Simulation summary

complex of one oxygen vacancy and one added nitrogen atom near the boundary between an amorphous Al$_{2}$O$_{3}$ film and bixbyite-phase In$_{2}$O$_{3}$(001), z = 0.1 Å into amorphous Al$_{2}$O$_{3}$, with z = 0 at interface 1 by r2SCAN (remark: one site in one model; a metastable level in HSE06; the same calculation in HSE06 missed its lab check) -> 0/-1 transition level above the VBM of bixbyite In$_{2}$O$_{3}$ 1.17 eV